## Li (space group Fm-3m)
PBEsol + Boltzmann transport results
phonon-limited resistivity at 295 K: 9.72 μΩ cm
phonon-limited resistivity at 373 K: 12.5 μΩ cm
phonon-limited resistivity at 673 K: 22.4 μΩ cm

## Ti2GaN (space group P63/mmc)
r2SCAN + Boltzmann transport with electron-phonon scattering results
remark: this method missed its lab check
phonon-limited resistivity at 295 K (along a): 20.7 μΩ cm
phonon-limited resistivity at 295 K (along c): 23.8 μΩ cm
phonon-limited resistivity at 295 K (from the conductivity's mean over directions): 21.7 μΩ cm
electron mean free path at 295 K, as ρλ over the phonon-limited resistivity: 7.10 nm

## Zr₂Al (space group I4/mcm)
r2SCAN + Boltzmann transport with electron-phonon scattering results
remark: this method missed its lab check
phonon-limited resistivity at 295 K (along a): 52.2 μΩ cm
phonon-limited resistivity at 295 K (along c): 31.8 μΩ cm
phonon-limited resistivity at 295 K (from the conductivity's mean over directions): 43.0 μΩ cm
electron mean free path at 295 K, as ρλ over the phonon-limited resistivity: 2.97 nm

## Ca₂MgPt₂ (space group Immm)
r2SCAN + Boltzmann transport results
remark: this method missed its lab check
phonon-limited resistivity at 295 K (along a): 8.11 μΩ cm
phonon-limited resistivity at 295 K (along b): 8.43 μΩ cm
phonon-limited resistivity at 295 K (along c): 12.6 μΩ cm
phonon-limited resistivity at 295 K (averaged over directions): 9.34 μΩ cm

## TlS (space group R3̄m)
r2SCAN + Boltzmann transport with electron-phonon scattering results
remark: this method missed its lab check; without dispersion, so weakly bound layers or chains may lie too far apart; its Fermi surface is small, so slight doping could change this greatly; it has a gap, or nearly one, in some functional, so may be no metal
phonon-limited resistivity at 295 K (along a): 557 μΩ cm
phonon-limited resistivity at 295 K (along c): 156 μΩ cm
phonon-limited resistivity at 295 K (from the conductivity's mean over directions): 300 μΩ cm
electron mean free path at 295 K, as ρλ over the phonon-limited resistivity: 10.2 nm

## beta-ZrSi, axis convention c < a < b
PBEsol + Boltzmann transport with electron-phonon scattering results
remark: the same calculation in r2SCAN missed its lab check
phonon-limited resistivity at 295 K (along a): 12.9 μΩ cm
phonon-limited resistivity at 295 K (along b): 12.6 μΩ cm
phonon-limited resistivity at 295 K (along c): 10.1 μΩ cm
phonon-limited resistivity at 295 K (from the conductivity's mean over directions): 11.7 μΩ cm
electron mean free path at 295 K, as ρλ over the phonon-limited resistivity: 19.3 nm

## ScCu₂Si₂ (space group I4/mmm)
r2SCAN + Boltzmann transport with electron-phonon scattering results
remark: this method missed its lab check
phonon-limited resistivity at 295 K (along a): 9.29 μΩ cm
phonon-limited resistivity at 295 K (along c): 10.5 μΩ cm
phonon-limited resistivity at 295 K (from the conductivity's mean over directions): 9.66 μΩ cm
electron mean free path at 295 K, as ρλ over the phonon-limited resistivity: 19.0 nm

## NiAs-type LaI
r2SCAN + Boltzmann transport with electron-phonon scattering results
remark: this method missed its lab check; the structure isn't fully relaxed; without dispersion, so weakly bound layers or chains may lie too far apart
phonon-limited resistivity at 295 K (along a): 26.1 μΩ cm
phonon-limited resistivity at 295 K (along c): 137 μΩ cm
phonon-limited resistivity at 295 K (from the conductivity's mean over directions): 35.8 μΩ cm
electron mean free path at 295 K, as ρλ over the phonon-limited resistivity: 8.88 nm

## cubic LaH₂
PBEsol + Boltzmann transport with electron-phonon scattering results
remark: the same calculation in r2SCAN missed its lab check
phonon-limited resistivity at 295 K: 15.7 μΩ cm
electron mean free path at 295 K, as ρλ over the phonon-limited resistivity: 10.7 nm

## PdAl (space group P213)
PBEsol + Boltzmann transport results
remark: the same calculation in r2SCAN missed its lab check
phonon-limited resistivity at 295 K: 13.4 μΩ cm
phonon-limited resistivity at 373 K: 17.4 μΩ cm
phonon-limited resistivity at 673 K: 32.1 μΩ cm

## LiAu₃ (space group Pm3̄m)
RPBE + Boltzmann transport with electron-phonon scattering results
remark: the same calculation in r2SCAN missed its lab check; may not be converged
phonon-limited resistivity at 295 K: 8.57 μΩ cm
electron mean free path at 295 K, as ρλ over the phonon-limited resistivity: 13.9 nm

## NaCl-type YBi
r2SCAN + Boltzmann transport with electron-phonon scattering results
remark: this method missed its lab check; without dispersion, so weakly bound layers or chains may lie too far apart
phonon-limited resistivity at 295 K: 27.7 μΩ cm
electron mean free path at 295 K, as ρλ over the phonon-limited resistivity: 28.9 nm

## Li₃Tl (space group Fm3̄m)
RPBE + Boltzmann transport with electron-phonon scattering results
remark: the same calculation in r2SCAN missed its lab check
phonon-limited resistivity at 295 K: 17.0 μΩ cm
electron mean free path at 295 K, as ρλ over the phonon-limited resistivity: 6.39 nm

## B2 HfRu
PBEsol + Boltzmann transport with electron-phonon scattering results
remark: the same calculation in r2SCAN missed its lab check
phonon-limited resistivity at 295 K: 5.35 μΩ cm
electron mean free path at 295 K, as ρλ over the phonon-limited resistivity: 38.3 nm

## ScGe₂ (space group Cmcm), axis convention c < a < b
r2SCAN + Boltzmann transport with electron-phonon scattering results
remark: this method missed its lab check
phonon-limited resistivity at 295 K (along a): 19.2 μΩ cm
phonon-limited resistivity at 295 K (along b): 31.7 μΩ cm
phonon-limited resistivity at 295 K (along c): 13.4 μΩ cm
phonon-limited resistivity at 295 K (from the conductivity's mean over directions): 18.9 μΩ cm
electron mean free path at 295 K, as ρλ over the phonon-limited resistivity: 6.65 nm

## Mo (space group Im-3m)
RPBE + Boltzmann transport with electron-phonon scattering results
phonon-limited resistivity at 295 K: 5.81 μΩ cm
electron mean free path at 295 K, as ρλ over the phonon-limited resistivity: 10.7 nm